GaN, Sb replacing N (Sb_N), spin magnetic moments of 1 and 2 μB in charge states +3 and +2, respectively by DD-r²SCAN (remark: the spin is unsure; one vibration describes it poorly; such barriers missed their lab check, and real ones can be far lower) => classical barrier for electron capture at charge state +3 (configuration-coordinate diagram) 0.92 eV, classical hole-capture energy barrier from the crossing of the configuration-coordinate curves, initial charge +2 0.14 eV
the gas-phase dissociative electron attachment e⁻ + GeCl(OH)2 → GeCl(OH)⁻ + OH by B2GP-PLYP-D3(BJ)//ωB97X-D3(BJ) (remark: not checked against measurements) => thermochemical onset at 0 K 1.34 eV
t-phase ZrO2 (P42/nmc) doped with 3.12% Ta (cation-site basis) and 1.56% N (anion-site basis), fully relaxed, single Zr31TaO63N SQS by r²SCAN+rVV10 => crystallographic density 6.230 g/cm³, effective polar optical phonon frequency 204 cm⁻¹
the reaction SiF2N(CH3)2* → SiFN(CH3)2* + F* on Ru/Si-terminated CsCl-type RuSi(110) by r²SCAN+rVV10//rev-vdW-DF2 (remark: the same calculation in rev-vdW-DF2 missed its lab check) => activation barrier relative to the adsorbed reactant 1.15 eV
Ru(0001) clean surface, reaction MoCl3* → MoCl2* + Cl* (further dissociation; following MoCl5 → MoCl4* + Cl* and then MoCl4* → MoCl3* + Cl*; the grafted Mo is bonded to four Ru of the surface), surface supercell of 1.01 nm² by r²SCAN+rVV10 (remark: other bonds change too) => Bader partial charge of the reacting ruthenium atom at the transition state 0.08 e, Bader partial charge of the reacting molybdenum atom at the transition state 1.07 e, Bader partial charge of the reacting chlorine atom at the transition state -0.53 e
the gas-phase dissociative ionization e⁻ + CF2Br2 → CFBr2⁺ + F + 2 e⁻ by B2GP-PLYP-D3(BJ)//ωB97X-D3(BJ) (remark: this method's mean absolute error is over its lab check's limit) => thermochemical onset at 0 K 12.69 eV
amorphous InGaZnO4 generated with a cooling rate of 270 K/ps, O atom (bonded to 2 In and 2 Zn; 2.89 Å from the defect) at interstitial H (charge +1; as a hydroxyl; nearest metals Zn at 2.4 Å, In at 2.6 Å, Ga at 2.6 Å, In at 2.8 Å and In at 2.9 Å) by r²SCAN (remark: such values missed their lab check; a learned potential made the glass) => electric quadrupole coupling constant C_Q of the O-17 nucleus -2.02 MHz, η (EFG) 0.76
gaseous V(SH)3, name: tris(sulfanyl)vanadium by binary-encounter-Bethe (BEB) theory on Hartree-Fock orbitals with an ωB97M-V threshold (remark: not checked against measurements; its ionization threshold is unsure; Hartree-Fock's electronic state may differ from DFT's) => electron-impact TICS at 70 eV 14.9 Å², electron-impact TICS at 100 eV 14.1 Å², electron-impact TICS at 200 eV 10.8 Å², electron-impact TICS at 500 eV 6.18 Å², electron-impact TICS at 1000 eV 3.71 Å²